First-principles data

HSE predicts that a regular arsenic-arsenic bond near the interface of Al₂O₃ with the arsenic-terminated (001) face of In₀.₅Ga₀.₅As (1.2 Å into the In0.5Ga0.5As from interface 1, the upper As-terminated (001) face of In0.5Ga0.5As against Al2O3, total charge 0, reaction: among the atoms of As-As + HCl, a step that breaks As-As and As-H and forms As-As and As-H) (remark: one path at one site in one model; a more direct path may be much lower; not checked against measurements) has a ΔETS vs. neutral site + HCl(g) of 1.06 eV.